Calculated properties

CoPtFeMn in P4mm, no. 99 / PBEsol / net magnetization 2.18 μB/atom
Mo2CrCsO8 in P-3m1, no. 164 / r2SCAN / net magnetization 0.25 μB/atom